1. α-Bi₂O₃ (No. 14), (010) face, t_film = 8.1 Å: LDA (remark: doubtful: it includes the strain energy of another functional's geometry) γ_surf 0.70 J m⁻²
2. trigonal AlGa₂P₂Sb (No. 156), (112̄0) face, t_film = 6.1 Å: PW91 (remark: doubtful: it includes the strain energy of another functional's geometry) γ_surf 0.62 J m⁻²
3. trigonal AlCoW (No. 151), (0001) face, t_film = 4.3 Å: LDA γ_surf 2.11 J m⁻²
4. tetragonal CrTiN₂ (No. 123), (110) face, t_film = 6.2 Å: PBE (remark: doubtful: it includes the strain energy of another functional's geometry) γ_surf 1.08 J m⁻²
5. SrHBr (P4/nmm), (100) surface, 10.5 Å film: PET-OMAD-S (machine-learned potential) γ_surf 0.49 J m⁻²
6. KYF4 (R-3m), (11-20) surface, 6.0 Å film: SevenNet-l3i5 (machine-learned potential) γ_surf 0.36 J m⁻²
7. cubic Ni (No. 225), (111) face, t_film = 14.0 Å: WC (remark: doubtful: it includes the strain energy of another functional's geometry) γ_surf 2.29 J m⁻² [experiment: Ni (Fm-3m): mean surface energy = 2.28 J/m² (crystal-vapor)]
8. monoclinic MoWGe₂Si₂ (No. 12), (100) face, t_film = 4.0 Å: optB86b-vdW (remark: doubtful: it includes the strain energy of another functional's geometry) γ_surf 1.95 J m⁻²